Computed values

InGaN2 (space group P3m1) (+0.75% biaxial strain in the (0001) plane) was studied in LDA, where its lattice strain perpendicular to the (0001) planes equals -0.458 %.
Sn₇Ge₃Si₂ (space group P3m1) (-2.4% uniaxial strain along [1-100], other dimensions held) was studied in PBE, where its E(ε) − E(0) equals 3.815 meV per atom and its σ (uniaxial, tension positive) equals -1.781 GPa.
Within r²SCAN, K2TeBrF6 (space group Fm-3m) is found to have a ρ of 2.812 g cm⁻³, an average nearest-neighbor distance of 2.392 angstrom, a lattice parameter a of 9.811 angstrom and an avg. NN distance at the K site (12 neighbors) of 3.498 angstrom.
VSiC₂ (space group P6₃mc) was studied in r²SCAN, where its atomic volume equals 10.9 Å^3/atom.
Within PBE, hcp Cu (space group P6₃/mmc) (+1.2% biaxial strain in the (11-20) plane) is found to have an electronic DOS in a window of about ±0.2 eV centered on the Fermi energy of 0.329 states/eV per atom, a ⟨vF⟩ of 9.554 10⁵ m/s and an average in-plane stress (tensile positive) of 2.391 GPa.
LiScF₄ (space group R-3m) (on the lattice of LiGaF4) was studied in PBE (remark: doubtful), where its orientationally averaged effective hole mass (harmonic average) equals 2.381 m_e.
Within PBEsol, MnPdPt3Ni3 (space group P4mm) is found to have a ρ of 14.79 g cm⁻³, an average nearest-neighbor distance of 2.535 angstrom, a lattice parameter a of 3.785 angstrom, a lattice constant c of 7.233 angstrom and an avg. NN distance at the Pd site (12 neighbors) of 2.692 angstrom.
Ge₃Si₃N₈ (space group P-6) (-1% biaxial strain in the (0001) plane) was studied in HSE06@PBE, where its calculated bandgap energy equals 4.64 eV.
Ta₂Nb₃VN₆ (space group P3m1) (P3m1 order with 0% unlike pairs) was studied in PBEsol, where its atomic volume equals 10.3 Å^3/atom.
Within optB88-vdW, PtCu₃ (space group Pm-3m) is found to have a calculated bandgap energy of 0.00 eV. As measured, it has a band gap of 0 eV (ordered L1_2, metallic, no gap).
TaNiSi2 (space group I4/mmm) (at 7.5 GPa) was studied in LDA, where its electronic DOS in a window of about ±0.2 eV centered on the Fermi energy equals 0.715 states/eV per atom and its ⟨vF⟩ equals 3.108 10⁵ m/s.
Mn6Cu5Zn2 (space group I-42m) was studied in PBE, where its largest local magnetic moment (spin contribution) equals 3.000 Bohr magnetons.
Within PBEsol, MgCd₅S₆ (space group P3m1) is found to have an atomic volume of 24.4 Å^3/atom.
half-Heusler LiAuSb (+3% uniaxial strain along [110]) was studied in LDA, where its Fermi-level density of states equals 0.400 states/eV per atom, its ⟨vF⟩ equals 8.207 10⁵ m/s, its E(ε) − E(0) equals 1.974 meV per atom and its σ (uniaxial, tension positive) equals 1.167 GPa.
Within PBEsol, GaBP₂ (space group P3m1) is found to have an atomic volume of 15.6 Å^3/atom.
Within PET-OMat-S (machine-learned potential), NbW₃CrN₅ (space group P3m1) (-1% biaxial strain in the (0001) plane) is found to have an E(ε) − E(0) of 3.707 meV per atom and an average in-plane stress (tensile positive) of -5.934 GPa.
Within PBEsol, NiCu3 (space group I4/mmm) is found to have an atomic volume of 11.1 Å^3/atom.
Sr₂SnTiO₆ (space group I4/m) was studied in PBE, where its atomic volume equals 12.9 Å^3/atom.
ferroelectric orthorhombic HfO₂ (-2.4% uniaxial strain along [010], other dimensions held) was studied in vdW-DF, where its calculated smallest direct gap equals 4.485 eV. When unstrained HfO2 (phase not stated) is measured, the smallest direct gap is 5.9 eV.
MoVS₄ (space group P-6m2) was studied in rev-vdW-DF2, where its net magnetic moment μ equals 0.12 μB per atom.
Co4S5F3 (space group Imm2) was studied in PBE, where its formation energy per atom equals -0.65 eV/atom.
Sb4S3Se3 (space group Pm) (-0.5% uniaxial strain along [010]) was studied in PET-MAD-S 1.6+D3(BJ) (machine-learned potential), where its atomic volume equals 26.1 Å^3/atom.
Pb₂HfRuO₆ (space group I4/m) (-1.2% biaxial strain in the (110) plane) was studied in CHGNet 0.3.0 (machine-learned potential), where its atomic volume equals 13.3 Å^3/atom.
hcp La (space group P63/mmc) (+3% biaxial strain in the (0001) plane, other dimensions held) was studied in PBE, where its electronic DOS in a window of about ±0.2 eV centered on the Fermi energy equals 2.165 states/eV per atom, its E(ε) − E(0) equals 12.47 meV per atom and its average in-plane stress (tensile positive) equals 1.617 GPa.